DFT results

At the r2SCAN level, an O atom (bonded to 4 Ga; to 3 Ga without the defect; 3.30 Å from the defect) at interstitial H (charge +1; as a hydroxyl; nearest metals Ga at 2.3 Å, Ga at 2.6 Å, Ga at 2.7 Å, Ga at 2.7 Å and Ga at 2.9 Å) in amorphous Ga2O3 (remark: not checked against measurements; a learned potential made the glass; without the cell's charged background, about 0.2 eV higher per unit of positive charge; with the core hole its sign may differ) shows an initial-state ΔBE(O 1s) vs. the O mean in the defect-free film of 0.49 eV and an initial-state oxygen 1s core-electron binding energy minus that of the same atom without the defect of 0.43 eV.
At the DD-PBE0 on HSE06 geometries level, the V(O)–V(O) center in zirconium silicate (space group No. 141) (charge -1, spin 1/2, about C2 symmetry, nucleus: Zr with 6 O at 2.23 to 2.32 Å, with the most spin) (remark: hardly checked against measurements for such a metal; this charge is never the stable one; the orbital term is left out, and may be large; the isotropic part lacks core polarization) shows an anisotropic component (A∥ − A_iso)/2 of the ⁹¹Zr hyperfine tensor of 23.4 MHz.
At the RPBE on r²SCAN geometries level, Li at an Hf site in a-Hf41Si11N48 (averaged over sites) (remark: not checked against measurements; a learned potential made the glass; sites were chosen for an easy hop of the host's atom) shows a solute–vacancy binding energy for an adjacent Hf vacancy (positive = attraction) of -0.63 eV, an E_m (hop into adjacent Hf vacancy) of 0.20 eV and a Q − Q_self for the vacancy hop, with Hf as the self-diffusing atom (barrier difference less binding) of -0.99 eV.
According to r²SCAN on HSE06 geometries, Hf on Al's site next to interstitial H in α-Al2O3 (space group R-3c) (charge -1, spin 1/2, about C1 symmetry, nucleus: H with 1 Al at 1.69 Å and 1 Hf at 1.76 Å, part of the defect, 1.76 Å from the atom with the most spin) has an A_iso(¹H) of -18.1 MHz, a T(¹H) (A∥ = A_iso + 2T) of 6.90 MHz and an integrated spin magnetization in the atom's Voronoi volume of 0.066 electrons.
According to r²SCAN+rVV10, the reaction Si-H* + AlH3(NMe3) → Si-AlH2(NMe3)* + H2 (ligand exchange on a hydrogen-ended surface) on hydrogen-passivated Si(100)-2×1 surface with one H bonded to each dimer Si atom (A_cell = 1.18 nm²) has a change in the supercell dipole moment along the outward surface normal from the pre-reaction surface to the TS of 0.96 e Å, a Hirshfeld charge at the TS geometry of the Si atom taking part in the reaction of -0.02 e, a Hirshfeld charge at the TS geometry of the Al atom taking part in the reaction of 0.29 e and a change in slab dipole per cell along the outward normal from before to after the step, once any volatile product has left of 0.65 e Å.
At the LAK on r²SCAN geometries level, a Zn atom (bonded to 4 O; 3.07 Å from the defect) at interstitial H (charge +1; as a hydroxyl; nearest metals Ga at 2.4 Å, Ga at 2.5 Å, Ga at 2.6 Å, Zn at 2.9 Å and Zn at 3.1 Å) in amorphous GaZnO_x (Ga/Zn = 1/1) (remark: such values missed their lab check; a learned potential made the glass; includes a lasting rearrangement of the glass) shows a C_Q(⁶⁷Zn) of 26.3 MHz.
According to HSE06, the As(N)–Sc(Ga) center in gallium nitride (charge +2, spin 1, about Cs symmetry, nucleus: Ga with 3 N at 1.89 to 1.91 Å and 1 As at 2.39 Å, 2.39 Å from the atom with the most spin) has a ⁶⁹Ga quadrupolar coupling constant C_Q of 49.5 MHz, an EFG asymmetry parameter η of 0.18, an integrated spin magnetization in the atom's Voronoi volume of 0.059 electrons, an atomic s spin population ρ_s (PAW sphere) of -0.007 electrons, an integrated p spin density inside the atomic PAW sphere of 0.027 electrons and an atomic d spin population ρ_d (PAW sphere) of 0.020 electrons.
According to PBEsol ΔSCF on r²SCAN geometries, a Ti atom (bonded to 3 O at 2.04 to 2.20 Å and 3 N at 2.07 to 2.14 Å; bonded to the added O; in the electrode's outer plane that the polarization points away from) at interstitial O (1.5 Å into the orthorhombic Hf0.5Zr0.5O2 from the electrode's outer plane that the polarization points away from) in a stack of TiN(111)/orthorhombic Hf0.5Zr0.5O2/TiN(111) stack with 5.6 additional O atoms per nm² (remark: atoms' shifts narrowly missed their lab check; one small model of the interface; the oxide has a head-to-head domain wall; includes a wider rearrangement of the stack; atoms move off their sites) has a Fermi-level-referenced Ti 2p3/2 binding energy (calibrated with one measured line) of 455.67 eV, a Ti 2p BE shift vs. the mean BE inside the defect-free electrode of 0.07 eV, an initial-state Ti 2p CLS vs. the mean electrode-interior line without the defect of 0.29 eV and a Ti 2p final-state shift vs. the mean peak position in the electrode interior in the absence of the defect of -0.22 eV.
According to r2SCAN, Mg on Si's site next to N on C's site in 4H-SiC (space group P63mc) (4H polytype, charge -1, on the Si site with 4 C at 1.88 to 1.89 Å and the C site with 4 Si at 1.88 to 1.90 Å) (remark: such values missed their lab check; the frozen core may make Si's shifts 10 to 20% too large) has an initial-state Si 2p BE shift vs. the perfect crystal (avg. of 3 atoms, 2.3 Å from defect center) of 0.17 eV, an initial-state Si 2p BE shift vs. the perfect crystal (avg. of 3 atoms, 3.3 Å from defect center) of -0.62 eV and an initial-state Si 2p BE shift vs. the perfect crystal (avg. of 2 atoms, 4.0 Å from defect center) of -0.64 eV.
According to rev-vdW-DF2//r²SCAN+rVV10, the removal of one surface atom as CF4(g) on diamond(100)-(2×1), with one H on each dimer atom, after replacing 11.9 H per nm² by F (1.01 nm² cell) (remark: not checked against measurements; an upper bound) has a lowest removal energy found among the sites, with any ligands supplied by the surface of 7.23 eV.
At the HSE06 on r²SCAN+rVV10 geometries level, the polar Pca2₁ phase of ZrO2 with 6.25 cat.% Y and 3.12 cat.% Mo (zero external stress, single Zr29Y2MoO64 SQS cell, concerted ferroelectric switching via tetragonal geometry) shows a computed band gap (at the transition state) of 3.5 eV.
At the rev-vdW-DF2 level, solid Ca(C5Me5)2(thf)2 (molecular crystal, SG C2/c, 4 f.u./primitive cell, hypothetical packing modeled on the Sr analog) shows a ρ of 1.171 g/cm3 and a lattice parameter along the unique axis of 20.254 angstrom.
According to LAK on r²SCAN geometries, an O atom (bonded to 3 Ga; 2.92 Å from the defect) at an O vacancy holding one H (charge +1; as H on metal; the missing O was bonded to 1 In and 2 Ga; nearest metals Ga at 1.7 Å, In at 2.2 Å, Ga at 2.8 Å, Ga at 3.0 Å and Ga at 3.3 Å) in amorphous InGaO_x (In/Ga = 1/5) (remark: such values missed their lab check; a learned potential made the glass; includes a lasting rearrangement of the glass) has a ¹⁷O quadrupole coupling constant (C_Q) of 4.63 MHz.
At the harmonic transition-state theory on RPBE//rev-vdW-DF2 level, the reaction Co(iPr-dad)2* → Co(iPr-dad)* + iPr-dad* on Co/Si-terminated CoSi(100) precovered with 2.6 CH3 per nm² (1.56 nm² cell, iPr-dad: 1,4-diisopropyl-1,4-diazabutadiene) (remark: the program warned about an electronic state; no saddle, and the path may rise further; may be too fast, as any rise to the separated fragments isn't counted; the reactant is unbound in this method, so this means little) shows a log10 of the forward rate coefficient in s⁻¹ at 200 °C of -10.2, a log10 of the forward rate coefficient in s⁻¹ at 300 °C of -6.4 and a log10 of the forward rate coefficient in s⁻¹ at 400 °C of -3.7.
According to PW6B95-D3(BJ)//ωB97X-D3(BJ), the gas-phase protolysis Ta(CH3O)5 + HI → Ta(CH3O)4I + CH3OH (remark: the same calculation in ωB97M-V missed its lab check on activation energies; a lower saddle may exist) has an activation enthalpy at 298 K relative to the separated reactants on the singlet surface of -19.6 kJ mol⁻¹.
At the r²SCAN+rVV10 on rescaled r²SCAN geometries level, F diffusing interstitially in AlTi2N (space group No. 194) (remark: not checked against measurements) shows a migration energy E_m within the (001) plane excluding ZPE of 1.21 eV and an E_m in the (001) plane (incl. r2SCAN ZPE) of 1.19 eV.